{"formula": "CsNa2YBr6", "sg": "R3", "case": "neutral Br-on-Na antisite (site 2 of 2), 30-atom cell, from the pure elements", "xc": "DFT (LDA)", "remark": "doubtful: it includes the strain energy of another functional's geometry", "formation energy [eV]": 2.92}
{"formula": "TaAu5 (10-10) surface", "sg": "P-62m", "case": "17.1 Å thick film", "xc": "HSE12s", "calculated E_gap [eV]": 0.00}